HSE run on quartz (silica) [P3₂21], complex of a Mg-for-Si substitution and the Cu interstitial, charge +2, spin 3/2, about C1 symmetry, nucleus: O with 1 Si at 1.68 Å and 1 Mg at 1.93 Å, 3.18 Å from the atom with the most spin finished: oxygen-17 hyperfine interaction tensor eigenvalue closest to zero = 28.1 MHz, ¹⁷O principal hyperfine coupling constant (middle by magnitude) = 28.3 MHz, largest-magnitude principal value of the ¹⁷O hyperfine tensor = -100 MHz, core-polarization contribution to the ¹⁷O isotropic hyperfine coupling constant = 35.6 MHz
r2SCAN+rVV10//rev-vdW-DF2 run on SiHCl3 adsorbed on Si-terminated TaSi2(10-12) precovered with 15.7 F per nm², 1.53 nm² cell (remark: the same calculation in rev-vdW-DF2 missed its lab check on clean surfaces; the surface itself rearranges; the layer rearranges into a lower form than its reference; an adsorbed state may be short-lived; the layer has a lower arrangement that the search missed; the search may have missed a lower arrangement of the layer; may include a further rebuilding of the surface) finished: change in adsorbate binding energy from the clean surface (positive = weakened, negative = strengthened) = -0.01 eV
ωB97M-V//ωB97X-D3(BJ) run on gaseous V(NtBu)F3, name: (tert-butylimido)trifluorovanadium finished: anion relaxation energy (E_relaxed − E_neutral geometry) = -0.84 eV
rev-vdW-DF2 run on the reaction MoOCl4* → MoCl4* + O* on Mo(321) precovered with 7.2 Cl per nm², 1.11 nm² cell (remark: this method missed its lab check on clean surfaces' barriers; the layer rearranges into a higher form than its reference, and a lower one may exist; the clean surface's value is doubtful; further bonds break past the saddle) finished: change in apparent activation energy relative to the clean surface, both measured from the gas phase = 3.73 eV